MgMo₄Al intermetallic (C2/m, #12), neutral Mo_Mg, 36-atom cell by DFT (PBE) → density of states within about 0.4 eV of the Fermi level 0.722 states/eV per atom
Nb₆AlSiC₄ (P-6m2, #187), B_C (site 2 of 2), 1 in 16 by DFT (PBE) → density of states within about 0.4 eV of the Fermi level 0.360 states/eV per atom